Relaxed structures from a DFT study of an As vacancy near the interface of HfO2 on GaAs(110)

They can include metastable forms and reference structures, such as a clean host or a free molecule. Learned potentials proposed many of the starting structures, and made any amorphous part.

A periodic cell (As47Ga48H4Hf39O78, charge -2, net moment 1 μB), relaxed in HSE06:
216
Lattice="11.3358 0 0 0 12.0234 0 -0.0142 0.5917 27.5038" pbc="T T T"
As 7.023 0.128 0.093
Ga 8.199 2.284 0.154
As 1.219 0.112 0.318
As 6.87 4.383 0.294
As 1.286 4.045 0.445
Ga 2.81 2.052 0.46
Ga 8.679 10.381 0.511
Ga 8.481 6.173 0.643
Ga 2.648 10.169 0.587
As 1.262 8.094 0.724
As 7.306 8.327 0.674
Ga 2.596 6.034 0.813
Ga 5.837 0.198 2.339
As 9.773 2.178 2.258
Ga 11.327 0.236 2.438
As 4.264 2.124 2.449
Ga 5.63 4.182 2.448
As 4.277 10.255 2.41
Ga 11.281 4.085 2.504
As 4.274 6.215 2.535
Ga 5.666 8.248 2.548
As 9.921 6.143 2.58
As 9.921 10.261 2.599
Ga 11.22 8.208 2.731
Ga 8.474 2.137 4.409
As 7.051 4.15 4.45
As 1.384 0.224 4.473
Ga 2.896 2.16 4.496
As 1.421 4.151 4.463
Ga 2.81 6.192 4.548
Ga 8.438 6.163 4.539
As 7.075 8.21 4.535
Ga 2.827 10.251 4.451
As 6.992 0.179 4.56
As 1.415 8.224 4.597
Ga 8.452 10.257 4.576
Ga 11.306 0.213 6.53
As 4.249 2.164 6.518
As 9.84 2.184 6.47
Ga 5.668 4.16 6.502
Ga 11.308 4.161 6.469
As 4.26 6.179 6.522
As 9.908 6.198 6.492
Ga 5.637 8.216 6.53
As 4.18 10.184 6.482
Ga 11.286 8.232 6.591
As 9.849 10.248 6.591
Ga 5.635 12.14 6.746
As 1.451 4.19 8.419
As 1.423 0.183 8.51
As 7.089 4.244 8.49
Ga 2.847 6.193 8.544
Ga 8.483 6.23 8.492
As 1.419 8.181 8.535
As 7.047 8.218 8.533
Ga 2.871 2.179 8.55
Ga 8.424 2.176 8.565
Ga 2.842 10.184 8.57
Ga 8.412 10.247 8.641
Ga 6.863 0.32 9.043
As 4.478 1.951 10.358
As 10.04 2.262 10.417
Ga 5.562 4.135 10.432
Ga 0.105 4.236 10.43
As 9.923 6.181 10.479
Ga 5.544 8.312 10.497
As 10.023 10.159 10.537
As 4.326 10.413 10.462
As 4.261 6.213 10.559
Ga 0.056 8.127 10.561
Ga 0.033 12.227 10.553
As 7.215 12.151 11.868
Ga 8.457 2.196 12.256
As 1.611 4.119 12.348
Ga 3.054 2.051 12.419
As 7.032 4.171 12.415
Ga 8.358 6.21 12.369
Ga 2.812 10.171 12.376
As 7.03 8.247 12.459
Ga 8.55 10.19 12.484
As 1.479 8.1 12.585
As 1.435 12.202 12.61
Ga 2.984 6.125 12.678
Ga 5.733 12.049 13.769
Ga 0.031 4.44 14.139
As 10.021 2.3 14.203
As 9.704 6.203 14.395
Ga 11.186 8.184 14.397
As 4.167 10.233 14.371
As 4.41 2.01 14.479
Ga 5.719 4.138 14.494
Ga 5.675 8.265 14.518
Ga 11.194 12.217 14.568
As 9.83 10.198 14.674
As 4.339 6.173 14.791
H 9.056 2.317 15.376
O 1.139 5.01 15.472
O 6.567 11.704 15.486
H 6.594 8.493 15.773
O 7.041 4.12 15.963
O 0.419 8.011 16.315
O 0.109 0.74 16.5
Hf 4.375 11.982 16.513
Hf 8.35 5.6 16.714
Hf 1.582 6.264 16.804
O 8.681 7.899 17.2
O 9.078 3.813 17.313
Hf 10.251 9.082 17.29
Hf 7.225 11.593 17.295
O 3.102 1.229 17.432
O 5.89 1.193 17.393
O 6.562 6.299 17.433
O 2.744 10.794 17.439
Hf 10.408 2.319 17.59
Hf 6.939 2.866 17.607
O 3.253 7.519 17.62
O 8.559 1.298 17.708
O 2.911 4.938 17.712
O 5.378 10.536 17.675
O 8.966 10.65 17.801
O 5.11 3.782 17.854
Hf 4.651 5.966 17.963
Hf 1.321 12.223 18.034
O 0.287 5.582 18.083
O 1.094 2.489 18.196
Hf 3.221 3.045 18.374
Hf 3.721 9.343 18.42
O 0.072 10.452 18.639
O 8.744 5.96 18.727
Hf 7.449 7.574 18.9
O 10.831 0.968 19.114
O 10.639 7.972 19.054
O 5.297 7.765 19.205
O 7.24 11.796 19.445
Hf 9.31 11.746 19.541
Hf 10.561 5.962 19.643
O 7.163 3.233 19.655
O 10.435 3.499 19.686
O 2.161 9.123 19.838
O 7.674 9.274 19.88
O 1.951 0.702 19.968
O 4.354 2.163 20.039
O 4.917 5.245 19.975
O 2.263 3.766 20.05
O 4.238 10.375 20.167
Hf 0.161 9.207 20.343
Hf 0.723 2.436 20.412
Hf 6.295 10.504 20.628
O 7.257 6.826 20.809
Hf 8.786 3.416 20.914
O 8.93 1.276 20.955
Hf 5.536 3.481 20.96
O 10.107 10.636 21.045
O 0.671 6.381 21.063
Hf 3.499 0.617 21.231
O 9.403 5.31 21.229
Hf 5.268 6.833 21.215
O 3.293 7.083 21.437
Hf 2.274 5.173 21.565
O 5.423 12.115 21.607
O 10.063 8.073 21.668
Hf 3.121 9.18 21.704
O 5.276 8.849 21.867
O 0.162 1.301 22.065
O 0.909 3.702 22.112
O 7.22 4.341 22.113
O 4.107 4.275 22.25
O 1.143 8.934 22.203
O 7.538 10.878 22.328
O 3.061 11.071 22.532
O 2.892 1.872 22.588
Hf 8.167 6.27 22.572
O 5.929 2.324 22.709
Hf 9.197 9.595 22.717
Hf 9.668 0.906 22.84
O 9.315 2.996 22.843
Hf 0.197 7.265 23.051
O 5.87 6.523 23.154
O 7.737 8.289 23.314
O 1.785 5.912 23.385
Hf 6.259 12.283 23.395
O 9.98 6.08 23.62
Hf 0.955 2.415 23.729
O 10.033 11.157 23.777
Hf 5.794 8.652 23.896
O 7.913 1.144 24.038
Hf 4.223 3.042 23.961
Hf 7.605 3.187 24.011
O 3.517 8.875 23.954
O 10.247 8.62 24.167
O 5.546 10.609 24.291
O 4.585 0.948 24.475
O 7.807 5.331 24.472
Hf 3.415 11.363 24.537
O 10.718 1.453 24.592
O 1.716 12.425 24.655
O 2.419 3.226 24.826
O 4.003 5.045 24.798
O 0.176 4.244 24.89
O 5.921 3.541 25.004
Hf 5.816 5.685 25.189
O 0.867 7.294 25.161
Hf 2.022 5.258 25.291
O 0.937 9.882 25.336
Hf 9.81 5.105 25.38
Hf 11.296 11.681 25.397
O 5.688 7.624 25.543
Hf 2.526 8.551 25.681
O 8.805 3.394 25.794
Hf 10.709 8.59 26.079
O 3.396 10.33 26.309
O 3.085 6.78 26.426
O 9.715 6.802 26.563
O 9.986 10.444 26.593
H 3.85 2.63 26.799
H 6.4 8.882 26.976

A periodic cell (As47Ga48H4Hf39O78, charge -2, net moment 1 μB), relaxed in HSE06:
216
Lattice="11.3358 0 0 0 12.0234 0 -0.0142 0.5917 27.5038" pbc="T T T"
As 7.051 0.153 0.06
Ga 8.232 2.301 0.142
As 1.252 0.129 0.311
As 6.906 4.408 0.297
As 1.324 4.078 0.437
Ga 2.837 2.078 0.452
Ga 8.702 10.413 0.521
Ga 2.676 10.187 0.599
Ga 8.511 6.204 0.651
As 1.289 8.114 0.731
As 7.337 8.358 0.672
Ga 2.636 6.06 0.812
As 9.832 2.224 2.181
Ga 5.866 0.234 2.304
Ga 0.029 0.261 2.43
As 4.292 2.159 2.433
Ga 5.65 4.223 2.446
As 4.312 10.292 2.414
Ga 11.308 4.144 2.484
As 4.307 6.266 2.53
Ga 5.705 8.293 2.549
As 9.957 6.205 2.589
As 9.942 10.305 2.611
Ga 11.271 8.275 2.755
Ga 8.521 2.174 4.287
As 1.471 4.206 4.421
As 7.071 4.184 4.439
As 1.426 0.246 4.464
As 7.03 0.249 4.5
Ga 2.919 2.194 4.477
Ga 8.446 6.204 4.532
Ga 2.82 6.269 4.527
As 7.093 8.258 4.545
Ga 2.949 10.331 4.522
As 1.454 8.322 4.642
Ga 8.469 10.314 4.594
As 9.925 2.227 6.3
Ga 0.014 4.21 6.407
Ga 11.302 0.209 6.482
As 4.267 2.238 6.497
Ga 5.636 4.257 6.475
As 9.92 6.22 6.483
As 4.254 6.276 6.503
Ga 5.645 8.31 6.547
As 4.407 10.428 6.534
Ga 11.237 8.301 6.601
As 9.768 10.311 6.673
Ga 6.028 0.515 6.892
Ga 8.164 1.874 8.048
As 7.092 4.135 8.429
As 1.429 4.175 8.401
Ga 2.856 10.214 8.447
Ga 2.854 2.167 8.494
Ga 2.819 6.19 8.505
Ga 8.472 6.167 8.471
As 1.419 8.204 8.517
As 7.099 8.21 8.512
As 1.4 12.202 8.495
Ga 8.199 10.459 8.776
Ga 6.021 11.813 9.848
As 9.809 2.1 10.148
Ga 11.289 4.087 10.33
As 4.401 1.925 10.377
Ga 5.599 4.064 10.387
Ga 5.601 8.149 10.449
As 4.239 6.112 10.518
As 9.909 6.128 10.46
Ga 0.028 8.107 10.534
As 9.976 10.118 10.541
As 4.207 10.159 10.471
Ga 11.293 12.194 10.518
As 7.238 12.11 12.099
Ga 8.466 2.192 12.161
As 1.505 4.055 12.277
As 7.013 4.132 12.408
Ga 8.352 6.169 12.353
Ga 2.992 2.032 12.46
As 7.006 8.195 12.464
Ga 8.566 10.105 12.522
Ga 2.737 10.161 12.468
Ga 2.931 6.052 12.617
As 1.453 8.055 12.566
As 1.369 12.194 12.598
Ga 5.678 12.035 13.868
Ga 0 4.41 14.127
As 9.986 2.276 14.151
As 9.682 6.179 14.39
Ga 11.18 8.146 14.405
As 4.135 10.194 14.415
As 4.349 1.999 14.52
Ga 5.694 4.105 14.496
Ga 5.618 8.196 14.5
Ga 11.156 12.205 14.588
As 4.268 6.118 14.748
As 9.829 10.161 14.701
H 8.931 2.321 15.239
O 1.111 4.965 15.464
O 6.497 11.66 15.567
H 6.538 8.412 15.756
O 7.019 4.106 15.963
O 0.411 7.976 16.319
O 0.099 0.736 16.507
Hf 4.374 11.94 16.569
Hf 8.335 5.586 16.711
Hf 1.585 6.226 16.786
O 8.668 7.892 17.203
O 9.078 3.799 17.291
Hf 10.247 9.063 17.302
O 5.88 1.185 17.437
O 6.548 6.284 17.437
Hf 7.226 11.588 17.355
O 3.099 1.201 17.462
O 2.742 10.768 17.471
Hf 10.407 2.314 17.612
Hf 6.935 2.855 17.617
O 3.252 7.49 17.622
O 8.553 1.293 17.709
O 2.911 4.911 17.704
O 5.376 10.515 17.747
O 8.974 10.644 17.82
O 5.108 3.771 17.871
Hf 4.647 5.945 17.991
Hf 1.314 12.207 18.05
O 0.295 5.563 18.083
O 1.094 2.474 18.205
Hf 3.22 3.025 18.385
Hf 3.713 9.306 18.453
O 8.742 5.943 18.72
O 0.076 10.431 18.655
Hf 7.44 7.559 18.905
O 10.831 0.951 19.125
O 10.626 7.955 19.061
O 5.288 7.751 19.217
O 7.252 11.793 19.477
Hf 10.563 5.948 19.638
Hf 9.322 11.727 19.572
O 7.166 3.225 19.662
O 10.43 3.481 19.678
O 2.161 9.09 19.855
O 7.661 9.267 19.868
O 1.947 0.692 19.982
O 4.353 2.154 20.05
O 4.917 5.239 19.983
O 2.263 3.76 20.055
O 4.222 10.359 20.199
Hf 0.726 2.428 20.424
Hf 0.165 9.179 20.357
Hf 6.286 10.487 20.64
O 7.259 6.818 20.814
Hf 8.788 3.412 20.923
O 8.943 1.269 20.968
Hf 5.538 3.471 20.968
O 0.675 6.388 21.056
O 10.119 10.618 21.062
Hf 3.497 0.61 21.246
O 9.411 5.304 21.228
Hf 5.271 6.818 21.24
O 3.299 7.078 21.448
Hf 2.272 5.174 21.567
O 5.424 12.11 21.611
O 10.062 8.066 21.686
Hf 3.127 9.174 21.729
O 5.288 8.838 21.876
O 0.171 1.3 22.078
O 0.905 3.704 22.113
O 7.227 4.341 22.117
O 1.146 8.932 22.217
O 4.114 4.283 22.251
O 7.537 10.864 22.334
O 2.898 1.879 22.593
Hf 8.179 6.273 22.577
O 3.06 11.071 22.553
O 5.932 2.325 22.709
Hf 9.207 9.594 22.737
O 9.324 2.999 22.847
Hf 9.678 0.911 22.858
Hf 0.205 7.266 23.066
O 5.882 6.523 23.168
O 7.748 8.285 23.324
O 1.786 5.911 23.385
Hf 6.264 12.284 23.398
O 9.991 6.078 23.623
Hf 0.96 2.426 23.74
O 10.037 11.162 23.792
Hf 5.806 8.656 23.907
O 7.919 1.149 24.037
Hf 4.234 3.052 23.969
Hf 7.616 3.194 24.019
O 3.533 8.864 23.956
O 10.261 8.622 24.183
O 5.549 10.614 24.294
O 4.597 0.959 24.481
O 7.818 5.339 24.476
O 10.725 1.462 24.604
Hf 3.422 11.382 24.552
O 1.727 12.448 24.662
O 2.428 3.241 24.825
O 4.019 5.053 24.803
O 0.187 4.253 24.9
O 5.933 3.548 25.009
Hf 5.831 5.692 25.207
O 0.888 7.304 25.167
Hf 2.039 5.272 25.298
O 0.957 9.897 25.335
Hf 9.822 5.116 25.388
Hf 11.311 11.693 25.411
O 5.712 7.632 25.554
Hf 2.545 8.565 25.691
O 8.821 3.4 25.782
Hf 10.732 8.604 26.095
O 3.42 10.342 26.313
O 3.115 6.797 26.421
O 9.74 6.816 26.567
O 10.015 10.459 26.606
H 3.872 2.652 26.784
H 6.426 8.925 26.977

A periodic cell (As47Ga48H4Hf39O78, charge -3), relaxed in HSE06:
216
Lattice="11.3358 0 0 0 12.0234 0 -0.0142 0.5917 27.5038" pbc="T T T"
As 7.034 0.129 0.028
Ga 8.211 2.282 0.143
As 1.219 0.111 0.313
As 6.874 4.378 0.287
As 1.285 4.053 0.432
Ga 2.809 2.056 0.456
Ga 8.681 10.387 0.502
Ga 8.472 6.178 0.634
Ga 2.65 10.167 0.587
As 1.264 8.091 0.718
As 7.304 8.335 0.665
Ga 2.603 6.035 0.81
As 9.778 2.183 2.235
Ga 5.845 0.198 2.267
Ga 11.325 0.234 2.434
As 4.261 2.121 2.44
Ga 5.632 4.176 2.444
As 4.278 10.258 2.401
Ga 11.27 4.101 2.489
As 4.288 6.216 2.523
Ga 5.671 8.255 2.546
As 9.903 6.15 2.573
As 9.915 10.262 2.592
Ga 11.213 8.207 2.723
Ga 8.476 2.142 4.385
As 1.419 4.171 4.43
Ga 2.819 10.241 4.45
As 1.381 0.221 4.461
As 6.995 0.181 4.459
Ga 2.869 2.176 4.484
As 7.044 4.147 4.45
Ga 2.828 6.194 4.537
Ga 8.43 6.162 4.548
As 7.067 8.211 4.539
As 1.42 8.208 4.573
Ga 8.453 10.252 4.584
As 9.877 2.195 6.421
Ga 11.322 4.175 6.445
Ga 11.302 0.192 6.522
As 4.191 2.183 6.504
Ga 5.649 4.149 6.507
As 4.26 6.185 6.524
As 9.896 6.186 6.499
Ga 5.635 8.234 6.549
As 4.174 10.206 6.465
Ga 5.607 0.179 6.59
Ga 11.298 8.213 6.572
As 9.871 10.209 6.583
As 1.428 4.185 8.422
Ga 8.454 2.198 8.504
As 7.059 4.206 8.507
Ga 8.449 6.19 8.503
As 1.42 8.177 8.533
As 7.056 8.178 8.544
As 1.405 12.204 8.513
Ga 7.183 12.184 8.452
Ga 2.854 2.184 8.593
Ga 2.836 6.185 8.553
Ga 2.84 10.191 8.571
Ga 8.467 10.176 8.693
As 4.42 1.923 10.426
As 9.997 2.235 10.425
Ga 0.065 4.211 10.432
Ga 5.515 4.094 10.461
As 9.909 6.168 10.484
Ga 5.535 8.311 10.499
As 4.328 10.423 10.463
As 4.259 6.204 10.568
Ga 0.068 8.107 10.58
As 10.039 10.108 10.596
Ga 0.003 12.202 10.553
As 7.174 12.129 11.887
Ga 8.422 2.147 12.285
Ga 3.003 2.088 12.432
As 1.556 4.13 12.371
As 7.023 4.152 12.428
Ga 8.338 6.2 12.37
Ga 2.811 10.178 12.371
As 7.018 8.241 12.472
Ga 8.52 10.208 12.52
As 1.491 8.095 12.605
As 1.42 12.204 12.612
Ga 2.969 6.116 12.682
Ga 5.748 12.052 13.792
As 10.012 2.293 14.232
Ga -0.007 4.446 14.164
As 9.682 6.217 14.407
Ga 11.19 8.183 14.404
As 4.154 10.236 14.381
As 4.384 2.005 14.499
Ga 5.706 4.123 14.501
Ga 5.656 8.262 14.524
Ga 11.194 12.205 14.565
As 9.833 10.188 14.705
As 4.327 6.162 14.806
H 9.025 2.281 15.388
O 1.115 4.993 15.498
O 6.532 11.694 15.536
H 6.565 8.487 15.79
O 7.043 4.115 15.977
O 0.427 7.999 16.33
O 0.123 0.726 16.509
Hf 4.39 11.976 16.511
Hf 8.352 5.589 16.714
Hf 1.593 6.26 16.803
O 8.684 7.91 17.211
O 9.092 3.809 17.317
Hf 10.258 9.086 17.289
Hf 7.225 11.587 17.329
O 5.9 1.194 17.424
O 6.57 6.297 17.442
O 2.75 10.787 17.447
O 3.117 1.218 17.453
Hf 10.423 2.309 17.568
Hf 6.95 2.862 17.617
O 3.263 7.517 17.631
O 8.573 1.293 17.724
O 2.923 4.931 17.712
O 5.386 10.53 17.713
O 8.97 10.648 17.823
O 5.123 3.781 17.87
Hf 4.658 5.966 17.961
Hf 1.335 12.22 18.039
O 0.319 5.588 18.11
O 1.105 2.492 18.194
Hf 3.234 3.041 18.374
Hf 3.728 9.342 18.428
O 8.756 5.959 18.727
O 0.078 10.457 18.651
Hf 7.459 7.573 18.899
O 10.844 0.978 19.116
O 10.644 7.973 19.063
O 5.305 7.764 19.212
O 7.254 11.801 19.47
Hf 9.328 11.755 19.544
Hf 10.57 5.964 19.648
O 7.174 3.236 19.664
O 10.448 3.513 19.699
O 2.165 9.12 19.846
O 7.671 9.269 19.891
O 1.957 0.702 19.977
O 4.365 2.159 20.05
O 4.919 5.245 19.984
O 2.277 3.764 20.052
O 4.235 10.379 20.182
Hf 0.166 9.209 20.346
Hf 0.731 2.44 20.407
Hf 6.298 10.503 20.634
O 7.266 6.821 20.812
Hf 8.799 3.421 20.917
O 8.943 1.283 20.959
Hf 5.544 3.483 20.963
O 0.679 6.382 21.073
O 10.113 10.641 21.053
Hf 3.506 0.614 21.235
O 9.409 5.316 21.237
Hf 5.277 6.837 21.212
O 3.301 7.084 21.441
Hf 2.285 5.174 21.565
O 5.428 12.112 21.619
O 10.068 8.075 21.672
Hf 3.125 9.18 21.71
O 5.282 8.851 21.872
O 0.172 1.304 22.065
O 0.922 3.704 22.113
O 7.229 4.34 22.12
O 1.148 8.936 22.209
O 4.113 4.271 22.256
O 7.541 10.875 22.337
O 3.063 11.071 22.54
O 2.901 1.87 22.595
Hf 8.172 6.273 22.576
O 5.938 2.323 22.712
Hf 9.202 9.597 22.72
Hf 9.679 0.909 22.841
O 9.328 3 22.845
Hf 0.205 7.265 23.051
O 5.878 6.524 23.154
O 7.743 8.29 23.319
O 1.797 5.915 23.385
Hf 6.267 12.282 23.403
O 9.987 6.083 23.623
Hf 0.964 2.417 23.727
O 10.038 11.159 23.779
Hf 5.799 8.65 23.899
O 7.925 1.147 24.033
Hf 4.232 3.04 23.965
Hf 7.615 3.189 24.009
O 3.524 8.872 23.955
O 10.254 8.622 24.168
O 5.551 10.607 24.297
O 4.593 0.948 24.481
O 7.815 5.333 24.475
Hf 3.421 11.365 24.541
O 10.728 1.454 24.592
O 1.725 12.428 24.658
O 2.426 3.228 24.825
O 4.014 5.042 24.803
O 0.185 4.245 24.884
O 5.932 3.54 25.005
Hf 5.826 5.683 25.193
O 0.872 7.293 25.16
Hf 2.031 5.259 25.29
O 0.944 9.884 25.33
Hf 9.821 5.107 25.381
Hf 11.304 11.683 25.399
O 5.695 7.621 25.544
Hf 2.529 8.552 25.683
O 8.819 3.395 25.786
Hf 10.714 8.59 26.08
O 3.402 10.329 26.309
O 3.093 6.782 26.421
O 9.717 6.806 26.56
O 9.995 10.444 26.589
H 3.844 2.629 26.789
H 6.389 8.902 26.973

A periodic cell (As47Ga48H4Hf39O78, net moment 1 μB), relaxed in HSE06:
216
Lattice="11.3358 0 0 0 12.0234 0 -0.0142 0.5917 27.5038" pbc="T T T"
Ga 8.211 2.282 0.141
As 7.038 0.126 0.155
As 1.25 0.111 0.316
As 6.903 4.386 0.298
Ga 2.844 2.043 0.461
As 1.332 4.034 0.457
Ga 8.705 10.378 0.51
Ga 8.522 6.165 0.649
Ga 2.671 10.169 0.585
As 1.288 8.095 0.735
As 7.347 8.319 0.668
Ga 2.62 6.035 0.81
As 9.807 2.179 2.228
Ga 0.02 0.239 2.42
Ga 5.868 0.201 2.404
Ga 5.666 4.184 2.434
As 4.319 10.255 2.405
As 4.308 2.126 2.453
Ga 11.325 4.076 2.496
As 4.322 6.218 2.511
Ga 5.701 8.25 2.518
As 9.975 6.143 2.585
As 9.95 10.267 2.6
Ga 11.26 8.221 2.734
Ga 8.502 2.125 4.344
As 1.444 0.22 4.445
As 1.499 4.148 4.442
As 7.082 4.143 4.44
Ga 2.908 10.271 4.447
Ga 2.962 2.142 4.493
Ga 2.869 6.194 4.504
Ga 8.463 6.154 4.505
As 7.108 8.205 4.51
Ga 8.446 10.267 4.536
As 1.492 8.232 4.583
As 7.013 0.197 4.676
As 9.941 2.196 6.34
Ga 0.033 4.19 6.407
Ga 0.051 0.231 6.48
As 4.305 2.163 6.545
Ga 5.684 4.179 6.468
As 4.288 6.196 6.502
As 9.927 6.185 6.464
Ga 0.018 8.178 6.537
Ga 5.657 8.232 6.473
As 9.963 10.233 6.476
As 4.289 10.258 6.491
Ga 5.764 0.203 7.023
Ga 8.452 2.068 8.315
As 1.435 4.213 8.399
Ga 2.819 10.167 8.45
As 1.439 0.183 8.498
Ga 2.825 2.216 8.481
As 7.101 4.155 8.459
Ga 2.869 6.19 8.506
Ga 8.526 6.156 8.472
As 1.426 8.162 8.521
As 7.07 8.194 8.491
Ga 8.771 9.899 8.537
Ga 5.699 12.167 9.818
As 9.956 2.192 10.297
As 4.278 2.121 10.431
Ga 0.051 4.184 10.381
Ga 5.623 4.167 10.43
As 4.206 10.238 10.439
As 4.264 6.202 10.525
As 9.925 6.162 10.475
Ga 5.621 8.248 10.488
Ga 0.045 12.243 10.531
Ga 0.079 8.098 10.557
As 10.051 10.159 10.566
As 7.2 12.155 11.934
Ga 8.457 2.22 12.196
As 1.546 4.14 12.326
As 7.024 4.169 12.428
Ga 8.37 6.195 12.369
Ga 2.948 2.092 12.547
As 7.023 8.219 12.465
Ga 2.758 10.223 12.477
Ga 8.521 10.151 12.485
As 1.481 8.111 12.581
As 1.366 12.228 12.637
Ga 2.978 6.123 12.651
Ga 5.717 12.069 13.828
Ga -0.005 4.464 14.14
As 9.975 2.319 14.156
As 9.683 6.224 14.397
Ga 11.172 8.194 14.405
As 4.179 10.236 14.391
As 4.395 2.021 14.511
Ga 5.702 4.148 14.519
Ga 5.641 8.235 14.514
Ga 11.111 12.24 14.618
As 9.786 10.196 14.654
As 4.296 6.166 14.757
H 8.95 2.391 15.269
O 1.124 5.02 15.456
O 6.574 11.715 15.495
H 6.594 8.458 15.736
O 7.016 4.127 15.961
O 0.394 8.024 16.301
O 0.072 0.755 16.503
Hf 4.35 11.977 16.568
Hf 8.326 5.62 16.732
Hf 1.563 6.258 16.813
O 8.658 7.894 17.204
O 9.057 3.823 17.302
Hf 10.232 9.075 17.319
Hf 7.22 11.606 17.316
O 3.07 1.229 17.439
O 5.861 1.195 17.406
O 6.532 6.301 17.435
O 2.732 10.793 17.458
Hf 10.381 2.339 17.645
Hf 6.918 2.87 17.617
O 3.238 7.509 17.619
O 8.53 1.315 17.703
O 2.891 4.935 17.707
O 5.365 10.533 17.682
O 8.965 10.662 17.794
O 5.088 3.787 17.858
Hf 4.635 5.957 18.005
Hf 1.29 12.219 18.05
O 0.252 5.578 18.071
O 1.072 2.481 18.209
Hf 3.198 3.043 18.386
Hf 3.704 9.328 18.442
O 0.065 10.439 18.645
O 8.72 5.961 18.735
Hf 7.421 7.576 18.92
O 10.808 0.951 19.128
O 10.62 7.969 19.057
O 5.277 7.764 19.218
O 7.227 11.794 19.451
Hf 10.544 5.962 19.65
Hf 9.292 11.729 19.572
O 7.148 3.231 19.658
O 10.411 3.478 19.677
O 2.153 9.111 19.848
O 7.673 9.283 19.871
O 1.936 0.698 19.975
O 4.336 2.163 20.04
O 4.906 5.245 19.983
O 2.242 3.768 20.054
O 4.228 10.367 20.179
Hf 0.711 2.428 20.433
Hf 0.156 9.195 20.36
Hf 6.282 10.497 20.642
O 7.243 6.83 20.822
Hf 8.767 3.411 20.927
O 8.919 1.268 20.97
Hf 5.523 3.473 20.97
O 0.662 6.385 21.057
O 10.107 10.624 21.058
Hf 3.488 0.614 21.24
O 9.395 5.302 21.229
Hf 5.255 6.821 21.248
O 3.284 7.081 21.447
Hf 2.26 5.172 21.571
O 5.416 12.117 21.605
O 10.056 8.068 21.678
Hf 3.117 9.177 21.72
O 5.276 8.841 21.877
O 0.153 1.298 22.081
O 0.894 3.7 22.12
O 7.209 4.343 22.116
O 1.138 8.933 22.214
O 4.1 4.283 22.25
O 7.532 10.872 22.332
O 3.057 11.072 22.544
O 2.885 1.877 22.591
Hf 8.164 6.269 22.581
O 5.921 2.326 22.713
Hf 9.193 9.591 22.732
Hf 9.66 0.908 22.86
O 9.304 2.996 22.852
Hf 0.193 7.264 23.06
O 5.867 6.521 23.175
O 7.736 8.284 23.325
O 1.772 5.907 23.388
Hf 6.252 12.284 23.396
O 9.978 6.075 23.622
Hf 0.95 2.416 23.744
O 10.029 11.156 23.79
Hf 5.795 8.658 23.909
Hf 4.218 3.046 23.968
Hf 7.594 3.187 24.02
O 3.521 8.867 23.953
O 7.902 1.144 24.051
O 10.247 8.616 24.181
O 5.541 10.614 24.297
O 4.584 0.954 24.481
O 7.803 5.329 24.478
Hf 3.414 11.373 24.546
O 10.713 1.454 24.607
O 1.715 12.433 24.663
O 2.417 3.226 24.84
O 3.999 5.049 24.796
O 0.175 4.245 24.908
O 5.913 3.545 25.016
Hf 5.81 5.691 25.196
O 0.876 7.296 25.17
Hf 2.022 5.26 25.295
O 0.947 9.881 25.344
Hf 9.805 5.102 25.38
Hf 11.298 11.68 25.399
O 5.686 7.63 25.557
Hf 2.54 8.551 25.681
O 8.802 3.385 25.797
Hf 10.725 8.588 26.085
O 3.409 10.329 26.316
O 3.094 6.78 26.43
O 9.738 6.792 26.573
O 10.003 10.447 26.607
H 3.893 2.62 26.812
H 6.446 8.856 26.967
